Formula & Space group & Theory & Result & lab value \\
\hline
monoclinic Cs1 S5 Ta1 & P21 & r2SCAN+rVV10 & crystallographic density D_x 3.80 g/cm³; cohesive energy 4.36 eV atom⁻¹ & - \\
monoclinic Fe1 Sc2 Si2 & C2/m & DFT (r2SCAN) & crystallographic density D_x 4.09 g/cm³; density of states at the Fermi level 0.67 per eV per atom & - \\
CoSb2O3Br2 & P-1 & r2SCAN+U+rVV10 & crystallographic density D_x 5.22 g/cm³; formation energy ΔE_cp relative to the most competing phases -36 meV/atom & - \\
cubic Sn1 Sr2 & Fm-3m & r2SCAN+rVV10 & crystallographic density D_x 3.86 g/cm³; cohesive energy 3.19 eV atom⁻¹ & Sn1 Sr2 (NiSiTi type, Pnma): density 4.29 g/cm³ (X-ray diffraction) \\
Mn3Ge2Te6 & P-31c & DFT (r2SCAN) & crystallographic density D_x 5.64 g/cm³; cohesive energy 3.16 eV atom⁻¹ & - \\
hexagonal B1 Be1 F1 O2 & P-6m2 & DFT (r2SCAN) & crystallographic density D_x 2.56 g/cm³; formation energy ΔE_cp relative to the most competing phases 92 meV/atom; cohesive energy 6.17 eV atom⁻¹ & - \\
tetragonal Mg1 Na2 Si1 & P4/nmm & DFT (r2SCAN) & crystallographic density D_x 1.97 g/cm³; cohesive energy 2.19 eV atom⁻¹ & - \\
rhombohedral Na1 Pb1 & R-3m & DFT (r2SCAN) & crystallographic density D_x 6.71 g/cm³; formation energy ΔE_cp relative to the most competing phases 48 meV/atom; cohesive energy 2.17 eV atom⁻¹; density of states at the Fermi level 0.10 per eV per atom & - \\